First-principles data

compound	case	method	remark	solute segregation energy to the lowest-energy site from a substitutional site in bulk Ir (negative if bound) [eV]
Ir (fcc) sigma-7 (321)[-111] symmetric tilt grain boundary with Co solute	one segregated atom for every 0.83 nm² of boundary	r2SCAN meta-GGA	this method missed its lab check	-0.06